Crystal  Space group  Case  Theory  Remark  Result  measured
Lu2Pt2O7  Fd-3m  -3.6% biaxial strain in the (111) plane  PET-OMAD-S (machine-learned potential)  -  atomic volume 11.1 Å3/atom  -
InSbSe2  C2/m  -  LDA  -  formation energy per atom -0.33 eV atom⁻¹  -
MnNiF₆  R3̄  -  PBEsol  -  a 4.949 Å; cell parameter along the c axis 13.05 Å; density 4.096 g/cm³; mean nearest-neighbour (NN) spacing 1.839 Å  a = 4.91, c = 13.17 Å (LiSbF6 type)
MoPt3S8  C2/m  -  r2SCAN+rVV10  -  atomic volume 18.8 Å3/atom  -
MgHfZnCd  Amm2  -  PET-OMAD-S (machine-learned potential)  -  atomic volume 18.8 Å3/atom  -
TaAl₆  C2/m  -  PBEsol  -  calculated band gap 0.00 eV  -
hexagonal beta-CuCNS  -  -0.8% uniaxial strain along [1-100]  GLLB-SC  doubtful  electron effective mass m* 0.83 mₑ  -
TaSe5  Cmcm  at 1.5 GPa  rVV10  -  average DOS within approximately ±0.4 eV of the Fermi level 0.415 states/eV per atom  -